First-principles data

H_O (one H on an O site) in amorphous In-Ga-Zn oxide with In:Ga:Zn = 2:1:2, charge +1, H coordinated by 2 Zn (1.70 Å, 1.75 Å), nearest-neighbour O of H at 2.68 Å by r²SCAN (remark: a learned potential made the glass; this method's wavenumbers just missed their lab check) -> largest harmonic wavenumber of the hydrogen vibrations 1283 cm^-1, H Bader charge -0.42 e
interstitial hydrogen in amorphous indium zinc oxide (In:Zn = 5:1), total charge -1, r(H–Zn) = 1.78 Å, r(H–In) = 1.88 Å, r(H···O) = 2.65 Å to the nearest O by r²SCAN (remark: a learned potential made the glass; this method's wavenumbers just missed their lab check) -> largest harmonic wavenumber of the hydrogen vibrations 1275 cm^-1, H Bader charge -0.43 e